First-principles data

Ta2TiZrSi2 (I4mm) by DFT-r2SCAN → mean density of states in a window of roughly ±0.4 eV centred on E_F 0.513 states/eV per atom, maximum phonon frequency at Γ (simulation cell) 392.9 1/cm
ScBr2I (C2/m) by r2SCAN+rVV10 → softest optical mode frequency at q = 0 (negative if unstable) -198.1 1/cm
Sn2Mo6O (Fm-3m) by DFT-HSE06 → calculated band gap E_g 0.00 eV
Ga3V2Ti (Cmmm), under uniaxial strain of -1.2% in the [010] direction by DFT-HSE06 → volume per atom 14.2 A^3/atom
AlGa3N2As2 (Fmm2) by DFT-HSE06 → ΔH_f -0.28 eV/atom
K2Li2SSe (P4mm) by DFT-HSE06 → ΔH_f -1.32 eV/atom
TaAg2In (P4mm), on the lattice of ZrAg2In by DFT (LDA) → mean density of states in a window of roughly ±0.2 eV centred on E_F 0.460 states/eV per atom, Fermi-surface average of v_F 5.651 10⁵ m/s
HgMg6S6Se (R3m) by DFT (LDA) (remark: doubtful: it includes the strain energy of another functional's geometry) → ΔH_f -1.29 eV/atom
Al2Rh3Nb (P4/mmm), same cell size and shape as NbRh3Ga2 by DFT-PBEsol → mean density of states in a window of roughly ±0.2 eV centred on E_F 0.341 states/eV per atom
Y3RuNi2 (P4/mmm) by r2SCAN+rVV10 → ΔH_f -0.35 eV/atom
Al2GaN2Sb (Cm) by PET-MAD-S 1.6 (machine-learned potential) (remark: without LO-TO splitting) → maximum zone-center phonon frequency (no LO-TO splitting) 695 1/cm
open-framework Si (Si24), under uniaxial strain of +0.8% in the [010] direction by SevenNet-l3i5 (machine-learned potential) → strain-induced change in total energy 0.533 meV atom⁻¹, σ (uniaxial, tension positive) 0.971 GPa
Zn3BeS4 (R3m) by r2SCAN+D3(BJ) → calculated smallest direct gap 3.172 eV
HgCaBaSb2 (Cmc2_1) by DFT-r2SCAN (remark: without LO-TO splitting) → maximum zone-center phonon frequency (no LO-TO splitting) 212 1/cm
Zn3Pt2Sc (P6/mmm), under biaxial strain of +1% in the (0001) plane by DFT-PBEsol → softest optical mode frequency at q = 0 (negative if unstable) 38.48 1/cm
Zn4AuNi3Sr2 (Amm2) by r2SCAN+rVV10 → ΔH_f -0.22 eV/atom